cubic MnCr3Pt12 (Im-3m) | DFT (PBEsol) | energy of mixing ΔE_mix (reference states: MnPt3 and CrPt3, both in space group Pm-3m): 4.474 meV atom⁻¹ | Hill shear modulus: 104.8 GPa | Young's modulus (Voigt–Reuss–Hill average): 277.1 GPa | maximum zone-centre vibrational frequency of the computational cell: 213.7 cm-1 | Poisson's ratio (Voigt–Reuss–Hill average): 0.323 | aggregate compressional wave velocity VP: 4.670 km s⁻¹